DFT results

BiCsO$_2$ [#15] was studied in vdW-DF-cx, where its volume equals 23.6 Å³ per atom.